First-principles data

Formula	Space group	System	Theory	Remark	Result
CH3CH* → CH3C* + H* on the Al-terminated NiAl(100) surface	-	-	optB88-vdW//rev-vdW-DF2	not checked against measurements	reaction energy at infinite separation of the adsorbed species 0.04 eV
rutile SnO2	P42/mnm	In on Sn's site next to In on Sn's site, charge +1, spin 3/2, about C1 symmetry, nucleus: In with 6 O at 2.07 to 2.30 Å, part of the defect, 2.29 Å from the atom with the most spin	DD-PBE0 on HSE06 geometries	a lower, rearranged state exists; a state with opposed spins is lower; the ground state is unsure	e²Qq/h of ¹¹⁵In 219 MHz; local spin population from Voronoi analysis -0.009 electrons